Calculated properties

## amorphous WO3 with 4.1 OH per nm² (a model of tungsten's native oxide), reaction HfCp2Cl2 → Hf(C5H5)2Cl* + Cl* (HfCp2Cl2 = dichlorobis(cyclopentadienyl)hafnium), 1.46 nm² cell
r2SCAN+rVV10 results
remark: one patch of a glass that a learned potential made
dTS(Hf–O) of the bond formed in the reaction: 2.14 Å
dTS(Cl–W) of the bond formed in the reaction: 2.50 Å
Hf–Cl separation at the saddle point for the bond that breaks: 3.05 Å
lower bound on ν_imag of the transition state: 51 cm-1

## isolated system of one neutral rubidium atom and one neutral niobium atom, lowest state found, E(AB) − E(A) − E(B)
scalar-relativistic LDA results
remark: not checked against measurements
E_int at R = 0.3 Å: 9440.8 eV
E_int at R = 0.35 Å: 6294.8 eV
E_int at R = 0.4 Å: 4415.4 eV
E_int at R = 0.45 Å: 3216.7 eV
E_int at R = 0.5 Å: 2301.3 eV
E_int at R = 0.6 Å: 1247.9 eV

## process ZnBr(g) + e⁻ → Zn(g) + Br⁺(g) + 2e⁻
PBE0-D3(BJ)//ωB97X-D3(BJ) results
remark: not checked against measurements
thermochemical threshold at 0 K: 13.50 eV

## bare TiN(100) slab, reaction MoCl5 → MoCl4* + Cl* at a full inhibitor layer of ethanol (bound by EtOH → C2H5O* + ½ H2; 6.7 per nm²), surface cell area 1.78 nm², p = 10 Pa
transition-state theory on r2SCAN+rVV10 results
remark: not checked against measurements; a product has no bond to the surface, and might desorb; an unconfirmed saddle; each molecule is taken to wait as the bound ion; the adsorbed precursor is ionized, so this holds only at about one per cell; the product can fall back, so it assumes a further step that takes 1 s; with estimated vibrations
log10 of the net rate per site in s⁻¹ at 250 °C, ignoring competing reactions: -0.6
log10 of the net rate per site in s⁻¹ at 400 °C, ignoring competing reactions: -2.9
log10 of the net rate per site in s⁻¹ at 550 °C, ignoring competing reactions: -5.0

## the gas-phase abstraction Ir(acac)(CO)2 + CH3 → Ir(CH3C(O)CHC(CH2)O)(CO)2 + CH4, acac: acetylacetonate
PW6B95-D3(BJ)//ωB97X-D3(BJ) results
remark: the same calculation in ωB97M-V missed its lab check on activation energies
enthalpy of the doublet transition state relative to the separated reactants at 298 K: 27.0 kJ/mol

## amorphous indium gallium zinc oxide (In:Ga:Zn = 10:1:1 in atomic ratio) with interstitial oxygen, electron chemical potential at the CBM, ½O2 as the reservoir
hybrid DFT (HSE06) results
remark: a learned potential made the glass; not checked against measurements, and a related check on crystals missed
standard deviation of the formation energy over sites, charge state 0: 0.18 eV
standard deviation of the formation energy over sites, charge state -2: 0.36 eV

## clean (110) surface of RuAl, surface Ru atom (bonded to H, 6 Al and 4 Ru, and to C of the adsorbate; 0.1 Å above the adsorbate-free surface's top heavy atom) beside reacted SiMe3Cl (split into C2H6Si (on Ru), CH3 (on Ru) and Cl (on Al and Ru)), areal coverage of 1.00 per square nanometer
r2SCAN ΔSCF on r2SCAN+rVV10 geometries results
remark: its lab check passed, but had no case like this; other products may be lower
Ru 3d5/2 core-level shift with respect to the substrate line: 0.12 eV
Ru 3d5/2 CLS in the initial-state approximation, relative to the substrate peak: 0.21 eV
relaxation contribution to the Ru 3d5/2 chemical shift with respect to the substrate peak: -0.09 eV

## Re2Al (I4/mmm), 0.2 at.% excess Al
r2SCAN + dilute-defect thermodynamics results
remark: this method missed its lab check on diffusion in compounds; the path's top is no true saddle, so the barrier is a little low
effective activation energy of Re vacancy diffusion along the c axis at 300 °C (formation + migration): 6.02 eV

## reaction RuO(hfac)* → Ru(hfac)* + O* on Ru(0001), hfac: hexafluoroacetylacetonate
harmonic transition-state theory on r2SCAN+rVV10//rev-vdW-DF2 results
remark: the same calculation in rev-vdW-DF2 missed its lab check on barriers
log10 of the forward rate constant in s⁻¹ at 200 °C: 8.4
log10 of the forward rate constant in s⁻¹ at 300 °C: 9.1
log10 of the forward rate constant in s⁻¹ at 400 °C: 9.6
log10(k_rev/s⁻¹) at 300 °C, per site at unit coverages: 6.1

## gaseous Sc(SiH3)3
PBE0-D3(BJ) results
dipole moment μ: 0.08 D
HOMO energy level: -6.88 eV
theoretical HOMO–LUMO gap: 3.80 eV
zero-point vibrational energy: 180.8 kJ/mol
molar entropy under standard conditions of pressure, 298 K: 466 J/(mol K)
harmonic ν̃ of the most intense IR band: 820 cm-1

## adsorbate-free anatase TiO2(101), ordered monolayer of the thiol C10H5F17S (R-SH → RS* + H*, R = 1H,1H,2H,2H-perfluorodecyl, H* on a surface anion)
r2SCAN+rVV10 on rev-vdW-DF2 geometries results
remark: not checked against measurements; a small difference, which magnifies errors; at one density or more, protons moved, so the layer isn't quite the equation's product
differential reaction energy per molecule from 2.07 to 2.58 molecules/nm² (negative = favorable): -1.8 eV
differential reaction energy per molecule from 2.58 to 3.45 molecules/nm² (negative = favorable): -1.5 eV

## SiH3Cl* dissociation into SiH3* and Cl* on the Si-terminated C49-TiSi2(021) surface (a < c < b)
RPBE//rev-vdW-DF2 results
remark: further bonds break past the saddle; the reactant is unbound in this method, so this means little
reaction barrier measured from the adsorbed reactant: 0.17 eV

## amorphous In-Ga-Zn-O (In:Ga:Zn = 5:1:6), O atom (bonded to 1 In and 3 Zn at 1.97 to 2.11 Å), quenched structure 1, no defects
HSE06 on r2SCAN geometries results
remark: such values missed their lab check; a learned potential made the glass
¹⁷O quadrupolar coupling constant C_Q: 2.26 MHz

## orthorhombic (Pca2_1) Hf0.5Zr0.5O2(001) ferroelectric capacitor with Ta-terminated TaN(111) electrodes at zero bias, NaCl-type TaN strained onto a cation-ordered film of 6 cation planes, sharp-interface monodomain model, polarization relative to the cubic CaF₂-type structure
PBEsol on r2SCAN+rVV10 geometries results
remark: the same calculation in r2SCAN+rVV10 missed its lab check; the film is so thin that its interfaces distort its middle; an electrode reconstructed; includes any change in the interface's bonding
ferroelectric modulation of the electron barrier height (polarisation away from minus towards the electrode): -0.52 eV

## surface step CH3NC(CH3)N(ads) → CH3CNCH3(ads) + N(ads) on CsCl-structured RuSi(110) with mixed Ru/Si termination
r2SCAN+rVV10//rev-vdW-DF2 results
remark: not checked against measurements
reaction energy with each species adsorbed separately: 0.32 eV

## Hf-substituted InGaZnO4 (R3m, 25% of the Ga sublattice, 3.1×10²¹ cm⁻³), Ga and Zn ordered into separate layers, periodic impurities in the neutral charge state, lattice vectors from r2SCAN before doping, SOC off
LAK on r2SCAN geometries results
remark: not checked against measurements
shift of the valence band maximum on doping, referenced to the host atomic cores: -0.149 eV
Bloch character retained by the valence band edge: 95 %
fraction of the valence band edge state on hafnium: 0.7 %
EC(doped) − EC(undoped) with the host cores aligned: 0.060 eV
Bloch character retained by the conduction band edge: 95 %
Hf contribution to the conduction band minimum: 2.5 %

## sinoite (Si2N2O), pair made of an Al substitutional on Si and H in an interstitial position (Al(Si)–H(i)), charge -1, spin 1/2, about C1 symmetry, nucleus: N with 2 Si at 1.68 Å and 1 Al at 1.84 Å, 2.46 Å from the atom with the most spin
PBEsol on HSE06 geometries results
remark: this charge is never the stable one
isotropic ¹⁴N hfcc: 8.44 MHz
axial part b of the ¹⁴N hyperfine interaction (A∥ = a_iso + 2b): 2.94 MHz
∫(ρ↑ − ρ↓) dV over the atom's Voronoi cell: 0.053 electrons

## aqueous conversion of [Al(C2H5O7P2)(OH)(H2O)3]⁻ (octahedral, singlet, ligand bound by 2 phosphoryl O, protonated at alcohol O and phosphoryl O) to [Al(C2H5O7P2)(OH)(H2O)2]⁻ (trigonal bipyramidal, singlet, ligand bound by 2 phosphoryl O, protonated at alcohol O and phosphoryl O), balanced by liquid water; ligand, in any protonation state: 1-hydroxyethane-1,1-diphosphonate
ωB97M-V/SMD//B3LYP-D4 with no outer waters results
remark: not checked against measurements
change in standard Gibbs free energy at 25 °C: 2.0 kJ/mol

## β-Si3N4 (P63/m), Bi substitutional on Si (Bi(Si)), N↑ − N↓ equivalent to 1 μB at q = 0 and 0 μB at q = -1, higher-lying local minimum at q = 0
DFT (r2SCAN) results
remark: it has rearranged away from the named sites; one charge is never the lowest (negative U); such values missed their lab check
PL band width W(0 K) for electron capture by the 0 state: 0.64 eV

## amorphous SiO2 with 4.1 OH per nm², adsorbed product of the step O-H* + Si(OEt)4 → O-Si(OEt)3* + EtOH, coverage 0.69 per nm²
r2SCAN on r2SCAN+rVV10 geometries results
remark: one small patch, and a learned potential made the glass; the surface is metastable, as it has a lower form; the product may have lower forms
ΔE_vac relative to the adsorbate-free surface: -0.32 eV

## decomposition of surface-bound CF into carbon and F adatoms on Rh(111)
RPBE//rev-vdW-DF2 results
reaction barrier measured from the adsorbed reactant: 1.56 eV

## GaN, Ge substitutional on N (Ge(N)), μ_tot(q = +1) = 2 μB, μ_tot(q = 0) = 1 μB
DFT (r2SCAN) results
remark: such values missed their lab check
PL band width W(0 K) for electron capture by the +1 state: 0.37 eV

## freestanding (100)-oriented tetragonal HfO2 (P42/nmc) thin film with a thickness of 8 cation layers, indices referred to a 3.6 × 3.6 × 5.2 Å cell, 1 O adsorbed as peroxide per 37 Å² surface cell on each side
one-shot HSE06 on r2SCAN+rVV10 orbitals and geometries results
remark: not checked against measurements
bulk energy difference ΔE, parent phase minus monoclinic (P21/c) phase: 155.5 meV per cation

## bromellite (BeO), In substitutional on Be (In(Be)), defect charge -1, conc. 1E20 cm-3, w/o free-carrier scattering, directional avg.
r2SCAN + T-matrix and Boltzmann transport results
remark: this method missed its lab check on dopants that give free carriers; the defect's scattering is probably a little low
κL reduction at room temperature: 72 %
1/κ_defective − 1/κ_pristine at room temperature: 7.2 m K/kW